Compound, Space group, Case, Theory, Remark, Result
SnGeSe2, Pmn21, "Al substituting for Sn, 25% Al", DFT (LDA), doubtful, computed largest energy gap near the Fermi level 0.281 eV
LaYAl2, Fm-3m, "Al-site Ni, substitution level 1/16", PET-OMat-S (machine-learned potential), -, substitutional energy 0.56 eV
Hf3PtAl3Ge2, P31m, "neutral Ge-on-Al antisite defect, 27-site supercell", DFT-r2SCAN, -, density of states N(E) averaged over approximately EF ± 0.4 eV 0.504 states/eV per atom
(10-10)-oriented LaCu3Ge2 surface, P63/mmc, 7.1 Å thick film, DFT-PBEsol, -, work function 3.53 eV
Ir2Rh7, P-31m, "(11-20) surface, 4.6 Å film", DFT-PBEsol, doubtful, density of states N(E) averaged over approximately EF ± 0.2 eV 1.627 states/eV per atom
Mg5Ag2Zn, Pbam, -, DFT-r2SCAN, -, density of states N(E) averaged over approximately EF ± 0.4 eV 0.278 states/eV per atom
Sr2Ca2In2N, I41/amd, "(110) surface, 9.1 Å film", r2SCAN+D3(BJ)-ATM, -, density of states N(E) averaged over approximately EF ± 0.2 eV 0.360 states/eV per atom
ZrVO4, C2/m, -, DFT-PBEsol, -, G_VRH 47.73 GPa; polycrystalline Young's modulus (Hill) 129.1 GPa; maximum spin magnetic moment on a single atom 0.749 μB; Poisson's ratio (Hill) 0.353
La2SeS, P4/mmm, "S-site P, substitution level 1/8", DFT-PBEsol, -, density of states N(E) averaged over approximately EF ± 0.4 eV 0.564 states/eV per atom
La2Pd3AgP4, P-4m2, -, optB88-vdW, -, density of states N(E) averaged over approximately EF ± 0.4 eV 0.320 states/eV per atom
In5Ge, Cmmm, -, HSE03, -, computed electronic band gap 0.00 eV
Mg2Ga, P-62c, "Mg-site Sn (13-fold site), doped with 2.78% tin", HSE12s, -, density of states N(E) averaged over approximately EF ± 0.4 eV 0.296 states/eV per atom